Computed values

With DFT-r2SCAN, we obtain for Cl substituting for Sc at the Σ5 (310)[001] symmetric tilt grain boundary in L12 Al3Sc (substituting on the most compressed Sc site, one solute atom per 1.06 nm²) (remark: not checked against measurements) an energy of the segregated solute minus that of the solute on a substitutional site in bulk Al3Sc of -0.23 eV.
Calculations on the reaction O-H* + RuCpEt(CO)2 → O-RuEt(CO)2* + CpH (RuCpEt(CO)2 = dicarbonyl(cyclopentadienyl)(ethyl)ruthenium) on amorphous Al2O3 with 7.2×10¹⁴ OH/cm² (slab cell with a surface area of 1.11 nm²) with ωB97M-V//r2SCAN+rVV10 (remark: r2SCAN+rVV10 missed its lab check on barriers; a higher saddle may lie on the way; one patch of a glass that a learned potential made; the slab has a lower form) yield a TS energy relative to separated reactants of 0.65 eV.
With r2SCAN + Landauer transport, we obtain for the Cl-decorated Σ9 (221)[1-10] symmetric tilt grain boundary in fcc Rh (substituted for Rh, areal solute concentration 1.15 atoms/nm²) (remark: this method missed its lab check on pure metals' clean boundaries; may not be converged) an increase in resistance-area product over the clean boundary of 0.036 fΩ m², an area-normalized resistance of 0.440 fΩ m², an average probability of electron reflection of 49.8 % and a Landauer conductance divided by cross-sectional area of 1.133 ×10¹⁵ S/m².
Calculations on the initial uptake of MoF6 with no inhibitor on bare Mo(110) versus amorphous Al2O3 with 7.2 F per nm² (precursor supplied at 10 Pa) with transition-state theory on optB88-vdW//r2SCAN+rVV10 (no better than guessing on published processes) (remark: r2SCAN+rVV10 missed its lab check on sticking probabilities; first steps on ideal surfaces, not a film's selectivity; one patch of a glass that a learned potential made; the limits are for a further step that takes 1 s or no time; the slab has a lower form; this approach missed its lab check on selectivity; uptake on Mo(110) may be too high; uptake on fluorinated Al2O3 is rough) yield a lower limit of log10 of the uptake rate on Mo(110) over that on fluorinated Al2O3 (400 °C) of 0.0, a lower limit of log10 of the uptake rate on Mo(110) over that on fluorinated Al2O3 (550 °C) of 0.0, a upper limit of log10 of the uptake rate on Mo(110) over that on fluorinated Al2O3 (400 °C) of 2.5 and a upper limit of log10 of the uptake rate on Mo(110) over that on fluorinated Al2O3 (550 °C) of 5.0.
Calculations on the aqueous equilibrium [NbOCl2(OH)(H2O)2] ⇌ [NbOCl2(OH)2(H2O)]⁻ + H⁺ with ωB97M-V/SMD//B3LYP-D4 with 12 explicit outer waters plus a DLPNO-CCSD(T) correction found without them (remark: the same calculation in ωB97M-V/SMD missed its lab check; the method's mean absolute error on like measurements is 1.9 log units) yield a pK_a at 25 °C of 3.8.
With scalar-relativistic r2SCAN, we obtain for a neutral Se atom interacting with a neutral In atom in vacuum (lowest state found, referenced to the free atoms) (remark: not checked against measurements) a pair interaction energy at an interatomic distance of 1.4 Å of 30.40 eV, a pair interaction energy at an interatomic distance of 1.5 Å of 18.89 eV, a pair interaction energy at an interatomic distance of 1.6 Å of 11.11 eV, a pair interaction energy at an interatomic distance of 1.8 Å of 2.330 eV, a pair interaction energy at an interatomic distance of 2 Å of -1.472 eV and a pair interaction energy at an interatomic distance of 2.2 Å of -2.859 eV.
With ωB97M-V//ωB97X-D3(BJ), we obtain for dissociative electron attachment to gas-phase HfHCl2 yielding HfCl2⁻ + H (remark: not checked against measurements) a thermodynamic threshold energy at 0 K of 1.67 eV.
With r2SCAN+rVV10, we obtain for monoclinic (P21/c) ZrO2 with Sr on 6.25% of the cation sites and Mo on 6.25% of the cation sites (stress-free, one quasi-random Zr28Sr2Mo2O64 cell) (remark: not checked against measurements) a mean optical dielectric constant of 5.07.
With transition-state theory on ωB97M-V//r2SCAN+rVV10, we obtain for MoO2Cl2 adsorbed on a full inhibitor layer of 2,2,6,6-tetramethyl-3,5-heptanedione (enol) (bound by Hthd + OH* → C11H19O2* + H2O; 1.4 per nm²) on amorphous SiO2 with 4.1×10¹⁴ OH/cm² (1.45 nm² periodic slab, gas held at 10 Pa) (remark: not checked against measurements; one patch of a glass that a learned potential made; the reference layer relaxed to a lower form; the slab has a lower form; with estimated vibrations) a log10 of the equilibrium site occupancy (fraction of sites) by the intact molecule at 400 °C, neglecting reactions of -7.9.
Calculations on gaseous CoH(PF3)4 with PBE0-D3(BJ) yield a dipole moment (magnitude) of 0.25 D, an E(HOMO) of -8.02 eV, a computed E_LUMO − E_HOMO of 6.44 eV, a ZPVE of 136.3 kJ/mol and a molar entropy in the standard state at 298 K of 606 J/(mol K).
With harmonic transition-state theory on r2SCAN+rVV10//rev-vdW-DF2, we obtain for the reaction CH3CH2CHC* → CH3CHCHC* + H* on Co(0001) (remark: the same calculation in rev-vdW-DF2 missed its lab check on barriers) a 200 °C forward rate constant, log10(k/s⁻¹) of 6.1, a 300 °C forward rate constant, log10(k/s⁻¹) of 7.2, a 400 °C forward rate constant, log10(k/s⁻¹) of 8.0 and a common logarithm of the rate constant of the back reaction in s⁻¹ per site, at 300 °C and unit coverages of 5.6.
With PBEsol on rescaled r2SCAN geometries, we obtain for F bound to the Os vacancy in cubic OsAl in #221 (nearest neighbors of F: 2 Al) (remark: not checked against measurements) a binding energy Eb between the vacancy and the F interstitial (zero-point vibrations omitted, positive if binding is favourable) of 3.34 eV and an Eb(F–vacancy) for interstitial F (positive = bound, incl. r²SCAN ZPE) of 3.37 eV.
With r2SCAN+rVV10//rev-vdW-DF2, we obtain for cyclic surface species [C(C(C)(CH))CHCHCCHCH] on Ru(10-11) (remark: the same calculation in rev-vdW-DF2 missed its lab check) a formation energy relative to CH4(g) and H2(g) of 9.04 eV.
Calculations on the reaction RuCp2 → C10H9Ru* + H* (by C-H scission, on the surface's metal atoms; RuCp2 = bis(cyclopentadienyl)ruthenium) at a full inhibitor layer of aniline (bound by aniline → C6H6N* + ½ H2; 4.5 per nm²), less one molecule per cell, on bare TiN(100) (1.78 nm² cell) with r2SCAN+rVV10 (remark: not checked against measurements; other bonds change too) yield a reaction energy with the products still adsorbed, referenced to the separated reactants of -0.21 eV.
Calculations on an O vacancy with added S near the interface of amorphous Al2O3 on amorphous InGaZnO4 (5.1 Å into the amorphous Al2O3 from interface 1) with DFT-HSE06 (remark: one site in one model; a nearby site is lower; a lower state of another sort isn't counted; a lower structure may be missing; includes a wider rearrangement of the stack; not checked against measurements) yield a dissociation energy for release of a free S atom, EF = E_VBM of a-InGaZnO4 of 5.11 eV and a S binding energy with EF at midgap of a-InGaZnO4 (free-atom reference, positive = bound) of 2.49 eV.
Calculations on gaseous Rh(CO)3 (name: tricarbonylrhodium) with binary-encounter-Bethe (BEB) theory on Hartree-Fock orbitals with an ωB97M-V threshold (remark: not checked against measurements; Hartree-Fock's electronic state may differ from DFT's) yield an ionization rate constant Kiz for Maxwellian electrons at Te = 2 eV of 3.9e-16 m³/s, an ionization rate constant Kiz for Maxwellian electrons at Te = 3 eV of 2.6e-15 m³/s, an ionization rate constant Kiz for Maxwellian electrons at Te = 5 eV of 1.5e-14 m³/s and an ionization rate constant Kiz for Maxwellian electrons at Te = 10 eV of 7.7e-14 m³/s.
Calculations on gaseous ZrCl3(OSiMe3)⁺ (doublet, cation of: trichloro(trimethylsiloxo)zirconium) with ωB97X-D3(BJ) yield a ZPVE of 3.186 eV.
Calculations on a neutral B atom interacting with a neutral Al atom in vacuum (lowest state found, referenced to the free atoms) with scalar-relativistic LDA (remark: not checked against measurements) yield a pair interaction energy at an interatomic distance of 0.07 Å of 8514.2 eV, a pair interaction energy at an interatomic distance of 0.1 Å of 5073.2 eV, a pair interaction energy at an interatomic distance of 0.125 Å of 3563.7 eV, a pair interaction energy at an interatomic distance of 0.15 Å of 2625.6 eV, a pair interaction energy at an interatomic distance of 0.2 Å of 1586.8 eV and a pair interaction energy at an interatomic distance of 0.25 Å of 1062.5 eV.
Calculations on near-interfacial V_O in a stack of nitrided SiO2 on the polar basal planes of 4H-SiC (SiO2/Si-face 4H-SiC(0001) after nitridation, within the amorphous SiO2 layer 4.6 Å from interface 1, bonded neighbors of the site: 2 Si) with DFT-r2SCAN (remark: one site in one model; shallow levels aren't counted) yield a stable charge state across the 4H-SiC band gap of 0.00 e.
With harmonic transition-state theory on r2SCAN+rVV10//rev-vdW-DF2, we obtain for the decomposition of adsorbed Al(CH3CH(CH2)CH3)2Cl to adsorbed Al(CH3CH(CH2)CH3)2 and an adsorbed Cl atom on the Al-terminated (001) surface of θ-CuAl2 (remark: the same calculation in rev-vdW-DF2 missed its lab check on barriers) a 200 °C forward rate constant, log10(k/s⁻¹) of 8.1, a 300 °C forward rate constant, log10(k/s⁻¹) of 8.9, a 400 °C forward rate constant, log10(k/s⁻¹) of 9.5, a common logarithm of the rate constant of the back reaction in s⁻¹ per site, at 300 °C and unit coverages of 11.7 and a log10 of the probability of reaction per surface impingement from the gas at 300 °C of 0.0.
Calculations on the gas-phase dissociative ionization e⁻ + SiH2(NMe3) → SiH(NMe3)⁺ + H + 2 e⁻ with B2GP-PLYP-D3(BJ)//ωB97X-D3(BJ) (remark: not checked against measurements) yield a thermodynamic threshold energy at 0 K of 9.10 eV.
Calculations on a Ga_Sn center in rutile SnO2 in #136 (most stable geometry for each charge state) with DFT-HSE06 (remark: the supercell may bias an open shell's anisotropy; not checked against measurements) yield a (0/-1) charge transition level above the VBM at -1.5% hydrostatic volume change of 0.668 eV, a (0/-1) charge transition level above the VBM at +1.5% hydrostatic volume change of 0.699 eV, a (0/-1) charge transition level above the VBM at -2% biaxial strain in the (001) plane of 0.673 eV, a (0/-1) charge transition level above the VBM at +2% biaxial strain in the (001) plane of 0.701 eV, a thermodynamic transition level ε(0/-1) relative to the valence band maximum, uniaxial stress along [100] giving -1% strain of 0.684 eV and a thermodynamic transition level ε(0/-1) relative to the valence band maximum, uniaxial stress along [100] giving +1% strain of 0.688 eV.
With DFT-HSE06, we obtain for C on N's site in BN in F-43m (charge 0, spin 1/2, about C3v symmetry, nucleus: N with 4 B at 1.53 to 1.58 Å, 2.62 Å from the atom with the most spin, mean of 3 alike) an isotropic ¹⁴N hfcc of 3.94 MHz, an axial part b of the ¹⁴N hyperfine interaction (A∥ = a_iso + 2b) of 2.73 MHz, a ¹⁴N quadrupole coupling constant e²qQ/h of 0.39 MHz, a η_EFG of 0.59, a Voronoi atomic spin population ρ of 0.040 electrons and an atomic s spin population ρs (PAW sphere) of 0.002 electrons.
With ωB97X-D3(BJ), we obtain for gaseous WOCl4(C2H4) (name: tetrachloro(ethylene)oxotungsten) a ZPVE of 1.723 eV.